Simulation summary

An In atom (with a share of the trapped electrons; neighbours O at 2.16, 2.18, 2.30 and 2.50 Å; nearest metal Ga at 2.78 Å; 3.07 Å from the defect) at an O vacancy holding one H (charge -1; as H on metal; the missing O was bonded to 3 In; nearest metals In at 2.0 Å, In at 2.1 Å, In at 2.3 Å, In at 3.1 Å and In at 3.3 Å) in amorphous phase of In-Ga-Zn-O with 4:1:1 cation stoichiometry was studied in LAK on r2SCAN geometries (remark: such values missed their lab check, which had only other elements; a learned potential made the glass; metals trap two of the electrons, and in HSE06 such forms are almost never as stable as charge +1; includes a lasting rearrangement of the glass), where its quadrupole coupling C_Q of ¹¹⁵In equals -295 MHz and its field-gradient asymmetry η equals 0.34.
An O atom (bonded to 3 Ga; 3.89 Å from the defect) at an O vacancy holding one H (charge -1; as H on metal; the missing O was bonded to 3 Ga; nearest metals Ga at 1.5 Å, Ga at 1.7 Å, Ga at 2.0 Å, Ga at 3.1 Å and Ga at 3.3 Å) in amorphous Ga2O3 was studied in r²SCAN (remark: not checked against measurements; a learned potential made the glass; metals trap two of the electrons; without the cell's charged background, about 0.2 eV higher per unit of positive charge; with the core hole its sign may differ), where its initial-state O 1s binding-energy shift (relative to its element's mean in the defect-free film) equals 0.10 eV and its initial-state O 1s binding-energy shift (relative to the same atom without the defect) equals -0.02 eV.
an As vacancy with added 2 F near the interface of Al2O3 on Ga-terminated GaAs(001) (1.7 Å into the GaAs from interface 1, the upper cation-terminated (001) face of GaAs against Al2O3) was studied in HSE (remark: one site in one model; includes a wider rearrangement of the stack; not checked against measurements), where its binding energy (positive if bound) relative to 2 free F atoms (charge -1 before and after) equals 9.80 eV.
Na on Al's site in alpha-Al2O3 (space group R-3c) (charge 0, spin 1, about C1 symmetry, nucleus: O with 3 Al at 1.87 to 1.96 Å and 1 Na at 2.11 Å, with the most spin, mean of 2 alike) was studied in r2SCAN on HSE06 geometries (remark: in a test radical the isotropic part was over 25% off the all-electron value), where its isotropic ¹⁷O hyperfine coupling a equals -39.5 MHz and its axial ¹⁷O hyperfine coupling b (A∥ = a + 2b) equals -46.1 MHz.
Within r2SCAN+rVV10, a Cr atom (bonded to 6 C, and to 3 Ru of the surface) of intact adsorbed Cr(CO)6 on bare Ru(0001) (coverage 0.99 per nm²) (remark: at best metastable, as a reacted form is lower) is found to have a shortest bond length Cr-C of 1.89 Å, a longest bond length Cr-C of 1.98 Å, a bond length Cr-Ru (to the surface) of 2.77 Å and a height above the adsorbate-free surface's top heavy atom of 2.4 Å.
Within r2SCAN+rVV10, GeH₄ on NH₂/H-terminated Si(100)-(2×1), one of each per dimer, with the NH₂ groups all on one side of the dimer row (non-dissociative adsorption, θ = 0.85 nm⁻²) is found to have a deformation energy of the surface of 0.01 eV, a deformation energy of the adsorbate of 0.00 eV, an interaction energy of the deformed adsorbate and surface of -0.20 eV, a nonlocal dispersion term of the adsorption energy of -0.15 eV, a zero-point energy change on adsorption of 0.03 eV and a highest harmonic wavenumber of the adsorbate of 2179 cm-1.
one Br atom on free-standing graphene with a six-atom hole (one ring) was studied in r2SCAN+rVV10 (remark: not checked against measurements; roughly relaxed, and needn't be a minimum or a saddle), where its energy relative to the free atom (held at the neck of the widest channel) equals -2.14 eV.
Within r²SCAN, Ta at an Ni site in a-Ni₅₀Ta₅₀ (site average) (remark: a learned potential made the glass) is found to have a Bader charge of Ta of 0.45 e, a Bader volume of Ta of 15.7 Å³, a magnetic moment of Ta of 0 μB and a distance from Ta to its nearest atom of 2.42 Å.
Within LAK on r2SCAN geometries, an O atom (bonded to 1 Ga and 2 Zn; 1.80 Å from the defect) at interstitial H (charge -1; as a hydroxyl; nearest metals Zn at 2.5 Å, Zn at 2.6 Å, Ga at 2.7 Å, In at 2.9 Å and Zn at 3.0 Å) in amorphous In-Ga-Zn oxide (In:Ga:Zn = 1:1:2) (remark: such values missed their lab check; a learned potential made the glass; metals trap two of the electrons, and in HSE06 such forms are almost never as stable as charge +1; includes a lasting rearrangement of the glass) is found to have a quadrupole coupling C_Q of ¹⁷O of -3.72 MHz.
CH₃C(O)CHCCCH(ads) on Rh(100) was studied in optB88-vdW//rev-vdW-DF2 (remark: the same calculation in rev-vdW-DF2 missed its lab check), where its formation energy (against CH4(g), H2O(g) and H2(g)) equals 5.54 eV.
SiH₂Cl₂ adsorbed on a bare TiC(100) slab (non-dissociative adsorption, θ = 0.82 nm⁻²) was studied in vdW-DF2 (remark: at best metastable, as a reacted form is lower in r2SCAN+rVV10), where its shortest bond from adsorbate Cl to surface Ti equals 2.54 Å.
a single O vacancy in the near-interface region of an amorphous Al₂O₃/(2̄01)-oriented β-Ga₂O₃ structure (z = 1.1 Å into a-Al₂O₃ (z = 0 at interface 1), bonding neighbors: 3 Al) was studied in HSE (remark: one site in one model; a metastable level; this method missed its lab check), where its transition level above valence band of β-Ga2O3 (+1/0) equals 3.32 eV, its transition level below conduction band of β-Ga2O3 (+1/0) equals 0.88 eV, its transition level above valence band of amorphous Al2O3 (+1/0) equals 2.64 eV and its transition level below conduction band of amorphous Al2O3 (+1/0) equals 2.80 eV.
A surface In atom (bonded to 4 O, and to O of the adsorbate; 0.7 Å below the adsorbate-free surface's top heavy atom) beside the adsorbed product of the step O-In(acac)2* + H2O → O-In(OH)(acac)* + Hacac (earlier: In(acac)3 binds at O-H and loses acac as Hacac) on non-crystalline InGaZnO₄ carrying 6.9 OH per nm² of surface (coverage = 0.86/nm2) was studied in r2SCAN+rVV10 (remark: one small patch, and a learned potential made the glass; the surface is metastable, as it has a lower form; the product may have lower forms), where its shortest bond length In-O equals 2.05 Å, its longest bond length In-O equals 2.21 Å and its bond length In-O (to the adsorbate) equals 2.18 Å.
Within RPBE//rev-vdW-DF2, the reaction SiH₃CH₃* → SiH₂CH₃* + H* on Si-terminated IrSi(011) (axes b < a < c) precovered with 7.6 Si per nm² (simulation cell of 1.57 nm² in the surface plane) (remark: not checked against measurements) is found to have a reaction energy (each species adsorbed separately) of -0.88 eV.
Within GGA-PBEsol, one Ta adatom on strained Pt(111) (ε_xx = ε_yy = +1.5%) (remark: not checked against measurements) is found to have a hopping diffusion barrier in the easiest direction of 0.348 eV.
Within G0W0@r2SCAN + r2SCAN relaxation energies, interstitial P in ZrSiO4 (space group I41/amd) (remark: a lower state may be missing; the host's gap may be too narrow; not converged with the cell's size; not checked against measurements) is found to have a transition level above valence band (+1/-1) of 4.33 eV and a transition level above valence band (-1/-3) of 5.58 eV.
a free-standing (1̄11) slab of monoclinic (P21/c) ZrO₂ with 6 cation layers (with 2 H2O taken up on each face, doped with 1 Ge for Zr per 44 Å² cell, dopants in the outermost cation layer) was studied in PBEsol on r2SCAN+rVV10 geometries (remark: not checked against measurements; sensitive to the arrangement of H), where its change on doping in the vacuum-level step (face near the dopants minus far face) equals -0.44 eV.
polar orthorhombic (Pca21) ZrO2 with Tm on 6.25% of the cation sites and compensating vacancies on 1.56% of the O sites (stress-free, one quasi-random Zr30Tm2O63 cell, uniform polarization reversal through the tetragonal structure) was studied in GGA-PBEsol (remark: not checked against measurements), where its switching barrier equals 29.8 meV per formula unit, its energy of the reversed state relative to the start, with the dopants left in place equals 10.4 meV per formula unit and its spontaneous polarization (half the charge switched along c) equals 49.3 μC/cm².
As on Si's site in β-Si3N4 (space group P63/m) (charge -3, As relaxed off the site, like an interstitial beside a vacancy, no free-carrier scattering, 1e20 defects/cm³, averaged over directions) was studied in HSE06 (partly with r2SCAN force constants) + T-matrix and Boltzmann transport (remark: the same calculation in r2SCAN missed its lab check on dopants that give free carriers; the defect's scattering is probably a little low; this method makes the pure crystal's conductivity far too high; a defect's relative effect may be much too large), where its reduction of the lattice thermal conductivity at 300 K equals 70 %.
Within DD-r2SCAN, the Mg_Si–Al_Si center in 4H-SiC (space group No. 186) (energetically preferred configuration in each charge state) (remark: the spin is unsure; not checked against measurements) is found to have a relaxation volume (charge 0) of 11.0 Å³, a slope of the formation energy with tensile biaxial strain in the (001) plane (charge 0) of -300 meV/%, a slope of the formation energy with tensile strain under uniaxial stress along [100] (charge 0, minimum over orientations) of -123 meV/% and a slope of the formation energy with tensile strain under uniaxial stress along [100] (charge 0, maximum over orientations) of -113 meV/%.
Within rev-vdW-DF2, the band of the torsion of OH bonded to Si (one mode per cell) at the reacting site after the step O-H* + O-MoOCl3* → (O)2MoOCl2* + HCl (earlier: MoOCl4 binds at O-H and loses Cl as HCl) on amorphous SiO2 with 4.1 OH per nm² (1.5 nm² cell) (remark: not checked against measurements; one small patch, and a learned potential made the glass; the product may have lower forms; less sure, as it couples to atoms that were held) is found to have an infrared intensity (per cell, field normal to the surface) of 15 km/mol.
an O vacancy with added H near the interface of amorphous HfO2 on amorphous InGaZnO4 (1.1 Å into the amorphous HfO2 from interface 1) was studied in HSE (remark: one site in one model; the defect moves or rebonds away from this site; a lower state of another sort isn't counted; a lower structure may be missing; the passivant doesn't stay bonded at the defect; includes a wider rearrangement of the stack; not checked against measurements), where its passivation reaction energy (negative if exothermic) exchanging atoms with H2 molecules (Fermi level at mid-gap of amorphous InGaZnO4) equals -2.19 eV.
Within r2SCAN+rVV10, monoclinic (P21/c) ZrO2 with Si on 3.12% of the cation sites and Sn on 3.12% of the cation sites (stress-free, one quasi-random Zr30SiSnO64 cell) is found to have a mean Bader charge of Si of 3.29 e, a mean Bader charge of Zr of 2.68 e, a mean Bader charge of Sn of 2.60 e and a mean Bader charge of O of -1.35 e.
Within rev-vdW-DF2//r2SCAN+rVV10, the reaction CH3(g) + H* → CH4(g) (abstraction by a radical) at a surface C atom on (110) diamond surface with H coverage (1.07 nm² slab cell) (remark: r2SCAN+rVV10 missed its lab check on barriers) is found to have an activation barrier (from the adsorbed state) of 0.25 eV, a transition-state energy (relative to the separated reactants) of 0.11 eV, a reverse barrier (from the adsorbed products) of 0.81 eV and an overall barrier (largest rise from any state to a later one, desorption included) of 0.25 eV.
a regular Hf-O bond near the interface of HfO2 on Ge(001) (1.8 Å into the amorphous HfO2 from interface 1, the upper (001) face of Ge against HfO2, total charge 0, reaction: among the atoms of Hf-O + HF, a step that breaks O-Hf, O-Hf, O-Hf, O-Hf, Hf-O and O-H and forms O-Hf and O-H) was studied in RPBE (remark: one path at one site in one model; not checked against measurements), where its energy of the initial state relative to the neutral site alone and HF in the gas equals -0.84 eV and its energy of the final state relative to the neutral site alone and HF in the gas equals -1.23 eV.
Ag_i point defect near the interface of a-HfO₂ on a-InGaZn₄O₇ (interface 2, 3.7 Å into a-InGaZn₄O₇, charge +5: bonded to 4 O, charge +1: bonded to 3 O + 3 Zn) was studied in HSE (remark: one site in one model; the glass itself may hold the carrier; includes a wider rearrangement of the stack; involves a charge at which the stack's own anions bond to each other; the defect moves or rebonds away from this site; not converged with the cell's size; its depth differs with its charge), where its transition level above valence band of amorphous InGaZn4O7 (+5/+3) equals 0.85 eV, its transition level below conduction band of amorphous InGaZn4O7 (+5/+3) equals 1.63 eV, its transition level above valence band of amorphous HfO2 (+5/+3) equals 0.87 eV and its transition level below conduction band of amorphous HfO2 (+5/+3) equals 4.68 eV.
Within HSE06 on r2SCAN geometries, an O atom (bonded to 3 In and 1 Zn; 2.86 Å from the defect) at an O vacancy with one H 2.7 Å away (charge -1; as H on metal; the missing O was bonded to 1 In and 3 Zn; the metals nearest to the vacant site are Zn at 1.6 Å, Zn at 1.8 Å, In at 2.0 Å, Zn at 2.2 Å and Zn at 3.1 Å) in amorphous phase of In-Ga-Zn-O with 5:1:6 cation stoichiometry (remark: such values missed their lab check; a learned potential made the glass; it may ionize in a larger cell; metals trap two of the electrons, and in HSE06 such forms are almost never as stable as charge +1; the sign means little, as η is near 1) is found to have a quadrupole coupling C_Q of ¹⁷O of 1.46 MHz.
Within r2SCAN+rVV10, a free-standing (10-10) film of 6 cation layers cut from wurtzite (P63mc) GaN (2×1 cell, bare, doped with 1 Y for Ga per 33 Å² cell, dopants in the middle layers) (remark: not checked against measurements) is found to have a solution energy (taking up rock-salt YN and giving off wurtzite GaN) of 1.484 eV per Y and a magnitude of the change on doping in the vacuum-level step of 0.20 eV.
anatase TiO2 with 2 Zn for Ti and 4 Sb for Ti in 12 formula units (lowest arrangement found, stress-free) was studied in GGA-PBEsol (remark: the same calculation in r2SCAN+rVV10 missed its lab check; these methods wrongly put other TiO2 phases below rutile), where its energy relative to the rutile phase equals 62.7 meV per formula unit.
Within rev-vdW-DF2, the band of the antisymmetric Hf-O stretch of OH bonded to two Hf (one mode per cell) at the reacting site after the step O-H* + HfCl4 → O-HfCl3* + HCl on amorphous HfO₂ surface carrying 6.7 × 10¹⁴ OH/cm² (lateral cell size 1.2 nm²) (remark: such values missed their lab check in r2SCAN+rVV10; one small patch, and a learned potential made the glass; the product may have lower forms) is found to have a harmonic wavenumber of 501 cm-1.
Nb migration by the vacancy mechanism in Hf (space group P63/mmc) (on Hf's site, paired with a vacancy of Hf) was studied in r²SCAN, where its magnetic moment of Nb (at the transition state) equals 0 μB, its relaxation volume (at the transition state) equals -13.1 Å³ and its shortest Nb-Hf distance (at the transition state) equals 2.69 Å.
Within HSE06 on r2SCAN geometries, an additional rhodium atom in the amorphous In₂O₃ matrix (charge state +3, E_F at midgap, averaged over the lowest-energy site of each cell) (remark: not checked against measurements; a learned potential made the glass; charge or spin leaves the guest in some cells; an electronic state is unsure) is found to have a solution energy (against a free Rh atom) of -6.99 eV.